First-principles data

We ran HSE on In2BeGeN4 (I-4) and found that its p-type Fermi surface complexity factor calculated with the HSE06 hybrid functional is 1.2, its smallest eigenvalue of the HSE06 hole effective mass tensor is 0.67 m0, its HSE06 hole effective mass along the heaviest direction is 0.96 m0, its minimum vertical separation between the two highest valence bands near the VBM (HSE06) is 0.05 eV, its assured HSE06 complexity factor for holes is 1.2 and its assured hole DOS mass m_dh calculated with the HSE06 hybrid functional is 0.96 m0.